DFT results

TM gives Rb<sub>2</sub>AcYTeS<sub>3</sub> in Pm a hole mass (harmonic mean over directions) of 0.553 m_e and an energy of mixing from Rb2AcYTe4 and Rb2AcYS4 in the P2/m structure of 16.48 meV/atom.

LDA gives antiperovskite tetramanganese nitride (+1.5% uniaxial strain along [001], other dimensions held) a net magnetic moment of 2.24 μB/atom. Experimentally, unstrained Mn4N (Pm-3m) has a saturation moment per atom of 0.2 μB (0 K).

HSE06 predicts that Os<sub>4</sub>Al<sub>3</sub>Si in P4/mmm (on the lattice of Fe4Al3Si) has a computed band gap of 0.00 eV.

r2SCAN gives Pd<sub>8</sub>Te in I4/mmm (-1% uniaxial strain along [001]) a mean transverse strain of 0.448 %.

r2SCAN gives TiTaWMo in Pmmm a lattice constant a of 3.188 Å, a lattice constant b of 4.505 Å, a lattice constant c of 4.538 Å, a density of 12.96 g/cm³ and a mean distance to the nearest neighbour of 2.759 Å.

WC gives YCuNiGe<sub>2</sub> in I-4m2 a density of states within about 0.2 eV of the Fermi level of 0.396 states/eV per atom.

LDA predicts that CdHg3O4 in Pm (+2% biaxial strain in the (010) plane) has a volume of 15.0 Å³/atom.

HSE06 gives SrBi<sub>2</sub>O<sub>6</sub> in P-31m a lowest optical phonon at the zone centre (negative if imaginary) of 88.18 cm⁻¹.